At the r2SCAN+rVV10 level, a single layer of NbOI2-type NbOI2 (at +2% biaxial strain, in a form with the cell's two metals shifted opposite ways, on the polar form's lattice) (remark: not checked against measurements) shows a total energy with respect to the polar structure of 9.89 meV per 8-atom cell.